Simulation summary

InSBr [P2_1/c, No. 14] was studied in r2SCAN, where its density equals 4.38 g/cm³, its energy above competing phases equals -1 meV/atom and its cohesive energy equals 3.11 eV/atom.
SiO(OH)F [P2_12_12_1, No. 19] was studied in r2SCAN+rVV10, where its density equals 2.26 g/cm³ and its cohesive energy equals 5.27 eV/atom.
KCoF4 [Pnma] was studied in r2SCAN+U, where its density equals 3.29 g/cm³ and its energy above competing phases equals 8 meV/atom.
Sc3Cu4Sn3 [P3m1, No. 156] was studied in r2SCAN, where its density equals 6.73 g/cm³, its energy above competing phases equals 58 meV/atom, its cohesive energy equals 4.23 eV/atom and its states at Fermi level equals 0.21 per eV per atom.
Within PBE, Ba3SnO [Imma] is found to have a density of 5.48 g/cm³, an energy above competing phases of -46 meV/atom, a cohesive energy of 3.82 eV/atom and a states at Fermi level of 0.03 per eV per atom.
Within r2SCAN, Mn4Bi3Sb [P-6m2, No. 187] is found to have a density of 8.48 g/cm³, an energy above competing phases of 3 meV/atom, a cohesive energy of 2.88 eV/atom and a states at Fermi level of 0.38 per eV per atom.
Within r2SCAN, RbIn4 [I4/mmm, No. 139] is found to have a density of 5.84 g/cm³, a cohesive energy of 2.31 eV/atom and a states at Fermi level of 0.278 per eV per atom.
Within PBE, TaNbC [P2_13, No. 198] is found to have a density of 11.55 g/cm³, an energy above competing phases of 264 meV/atom, a cohesive energy of 7.96 eV/atom and a states at Fermi level of 0.27 per eV per atom.